DFT results

Compound & Functional & Remark & Result \\
\hline
hexagonal Nd(0001)/tetragonal InGaP$_2$(100) [zincblende (110)] junction & r²SCAN+rVV10 & - & shortest interfacial contact distance 2.80 Å; interface dipole (ID) -1.37 eV \\
Cu2ZnGeS4(001) [I-42m] deposited on 4H SiC(11-20) & r²SCAN+rVV10 with HSE06 band edges & - & valence band discontinuity ΔE$_v$ (positive if higher in Cu$_2$ZnGeS$_4$) 0.21 eV; conduction band discontinuity ΔE$_c$ (positive if higher in Cu$_2$ZnGeS$_4$) -1.27 eV \\
P6/mmm LaCu2(10-10) on Pbam PbZrO3(100) & r²SCAN+rVV10 & this method failed a lab check: work of separation & W$_{sep}$ 1.93 J/m2 \\
cubic CsF(100)/fluorite CaF$_2$(110) junction & r²SCAN+rVV10 & - & W$_{sep}$ 0.50 J/m2; shortest interfacial contact distance 2.27 Å; interface dipole (ID) -1.24 eV \\
tetragonal TiGa$_3$(001)/hexagonal InN(11-20) interface & r²SCAN+rVV10 with HSE06 band edges & this method failed a lab check: a barrier's change between two metals on one substrate & φ$_{Bn}$ -0.85 eV; φ$_{Bp}$ 1.53 eV \\
cubic AlP(110)/cubic ZnSe(110) junction & r²SCAN+rVV10 & - & W$_{sep}$ 1.67 J/m2; shortest interfacial contact distance 2.33 Å; interfacial dipole step Δ$_{dip}$ 0.10 eV \\
α-CdP$_2$(010)/tetragonal Zr$_3$GeO$_8$(001) junction & r²SCAN+rVV10 & - & W$_{sep}$ 0.51 J/m2; shortest interfacial contact distance 2.24 Å; interface dipole (ID) 0.17 eV \\
largely disordered Pb$_3$Mo electrode on amorphous HfO$_2$, with 4.5 interfacial O atoms per nm² & r²SCAN with HSE06 band edges & a learned potential made the glass; doubtful & φ$_{Bp}$ 3.412 eV \\
Mg$_3$La/c-BN(001) & r²SCAN & - & interfacial energy 2.87 J/m2 \\
interface of AlP$_{0.5}$As$_{0.5}$ with AlAs on a (001) AlAs$_{0.6875}$P$_{0.3125}$ substrate & HSE06 with spin–orbit coupling & - & conduction band discontinuity ΔE$_c$ (positive if higher in AlAs) 0.149 eV; valence band discontinuity ΔE$_v$ (positive if higher in AlP0.5As0.5) -0.260 eV; calculated energy gap of AlP0.5As0.5 2.007 eV; calculated energy gap of AlAs 1.896 eV \\
MoSi$_2$N$_4$ monolayer/TaN(110) & r²SCAN+rVV10 & - & energy per unit area to separate the interface into unrelaxed slabs 1.083 J/m2; vertical distance between the monolayer and the surface 2.48 Å; contact work function 4.217 eV; vacuum level (VL) shift due to the added sheet -0.766 eV \\
IrV electrode on amorphous Al$_2$O$_3$ & r²SCAN & a learned potential made the glass; this method failed a lab check: effective work function on HfO₂ & effective work function 4.236 eV \\